{"compound": "Hf2GeSiS2", "space_group": "No. 115", "method": "DFT (r2SCAN)", "remark": "doubtful: it includes the strain energy of another functional's geometry", "formation enthalpy [eV atom⁻¹]": -1.23}
{"compound": "Al2B2N2AsP", "space_group": "P3m1", "system": "1 + 1 superlattice", "method": "GW (G0W0@PBE)", "calculated bandgap energy [eV]": 1.36}
{"compound": "Ni2GeSi", "space_group": "P21", "method": "DFT (PBEsol)", "density of states N(E) averaged over approximately E_F ± 0.4 eV [states/eV per atom]": 0.443}
{"compound": "AlInGa2Sb4", "space_group": "No. 156", "system": "m/n superlattice, m = 1, n = 1", "method": "PET-OMat-S (machine-learned potential)", "formation enthalpy [eV atom⁻¹]": -0.12}